{"compound": "trigonal MgBe5S2Te4", "space_group": "P3m1", "system": "uniaxially strained by +3% along [0001]", "method": "DFT-r2SCAN", "theoretical band gap [eV]": 1.0}
{"compound": "trigonal HgMg5S3Se3", "space_group": "P3m1", "method": "PBE0", "theoretical band gap [eV]": 3.0}
{"compound": "tetragonal LiCdPO4", "space_group": "I-4", "method": "TASK", "theoretical band gap [eV]": 5.3}
{"compound": "orthorhombic SnGe4Pb", "space_group": "Imm2", "system": "at 3 gigapascals", "method": "HISS", "theoretical band gap [eV]": 0.0}